First-principles data

## Ta<sub>8</sub>Nb<sub>3</sub>(110) surface (C2/m), 13.3 Å thick layer
r2SCAN meta-GGA results
work function: 4.1 eV

## Sr2AgAl (P21/m), (010) surface, 4.7 Å film
r²SCAN+SOC results
work function: 2.7 eV

## TiCoGe<sub>2</sub>(100) surface (P4/nmm), 3.7 Å thick layer
HSE06 hybrid DFT results
remark: doubtful
work function: 4.6 eV

## MgLaRhGe<sub>2</sub>(100) surface (I-4m2), 6.2 Å thick layer
EV93 results
work function: 3.2 eV

## TiCu2 (P6/mmm), (10-10) surface, 3.6 Å film
r2SCAN meta-GGA results
work function: 4.8 eV

## Cu<sub>2</sub>AsCl(11-20) surface (P3m1), 8.3 Å thick layer
BLYP results
work function: 5.1 eV

## HfVGe(100) surface (P4/nmm), 3.7 Å thick layer
r2SCAN meta-GGA results
work function: 3.9 eV

## InNiSb(110) surface (F-43m), 10.9 Å thick layer
DFT-LDA results
work function: 4.5 eV

## gallium(010) surface (Cmcm), 16.0 Å thick layer
r²SCAN+D3(BJ) results
work function: 4.5 eV
measured: Ga (Cmce): work function = 4.12 eV (photoelectric)

## Hf<sub>3</sub>RuCu<sub>2</sub>(101) surface (P4/mmm), 9.1 Å thick layer
DFT (PBEsol) results
work function: 4.0 eV

## TaSn(001) surface (P2<sub>1</sub>3), 13.5 Å thick layer
DFT (PBEsol) results
work function: 4.2 eV

## Au4InSi (P-1), (100) surface, 8.9 Å film
SG4 results
remark: doubtful: the cells may differ in a second way, such as a distortion that only some of them made, so their differences needn't come from the stated change
work function: 4.6 eV

## Hf4TiSSe9, neutral Hf vacancy (site 1 of 4) in a sheet, 30-atom cell
DFT-LDA results
remark: doubtful
work function: 6.0 eV

## HfZrAg<sub>2</sub>, film with its surfaces parallel to the (110) planes, thickness ≈ 7 Å, Lu substituted for the outermost Zr
DFT (PBEsol) results
work function: 4.1 eV

## Mg4RhNi (I422), (100) surface, 9.3 Å film
TM results
work function: 3.5 eV

## Sc<sub>3</sub>Sb<sub>2</sub>S(10-10) surface (P-3m1), 13.6 Å thick layer
DFT (PBEsol) results
work function: 3.6 eV

## NbAu<sub>4</sub>Ag(110) surface (P4/mmm), 6.1 Å thick layer
r²SCAN+SOC results
work function: 4.6 eV

## Ca<sub>6</sub>Pd<sub>2</sub>Ge(10-10) surface (P-62m), 6.7 Å thick layer
DFT (PBEsol) results
work function: 2.6 eV

## Ti2Se (C2/m), (100) surface, 13.7 Å film
r2SCAN meta-GGA results
work function: 4.1 eV

## ScHfAg, (001) film, about 12 Å thick ({001} on the underlying tetragonal axes)
SOGGA results
work function: 3.8 eV

## Sc2HfPd3Ge3 (Amm2), (010) surface, 17.4 Å film
HSE06 hybrid DFT results
work function: 3.5 eV

## Ti<sub>4</sub>Al<sub>3</sub>(0001) surface (P6<sub>3</sub>/m), 9.0 Å thick layer
DFT (PBEsol) results
work function: 4.4 eV

## RhGaSb(110) surface (F-43m), 10.8 Å thick layer
DFT (PBEsol) results
work function: 4.7 eV

## LaIrAl<sub>2</sub>(110) surface (Cmcm), 7.8 Å thick layer
optB88-vdW results
work function: 4.0 eV

## CoNi<sub>5</sub>(110) surface (P4/mmm), 5.2 Å thick layer
DFT (PBEsol) results
work function: 5.0 eV

## Nb<sub>5</sub>WMn<sub>4</sub>(110) surface (P4/mmm), 8.7 Å thick layer
r²SCAN+rVV10 results
work function: 4.6 eV

## Ti<sub>3</sub>Fe<sub>2</sub>Pd(110) surface (P4/mmm), 10.1 Å thick layer
r²SCAN+rVV10 results
work function: 4.4 eV

## YNi<sub>4</sub>Sb<sub>2</sub>(100) surface (P4<sub>2</sub>/mnm), 3.7 Å thick layer
r²SCAN+rVV10 results
work function: 4.5 eV

## VPd(100) surface (P4/nmm), 9.2 Å thick layer
r2SCAN meta-GGA results
remark: doubtful: the cells may be in different spin or electronic states, so their differences needn't come from the stated change
work function: 4.1 eV

## VPt<sub>4</sub>Pd<sub>2</sub>(110) surface (C2/m), 10.5 Å thick layer
r2SCAN meta-GGA results
work function: 5.1 eV

## NbRu<sub>3</sub>Ge<sub>2</sub>(101) surface (P4/mmm), 11.4 Å thick layer
DFT (PBEsol) results
work function: 4.6 eV

## CoNi<sub>2</sub>Al<sub>2</sub>(0001) surface (R-3m), 9.7 Å thick layer
r²SCAN+rVV10 results
work function: 4.8 eV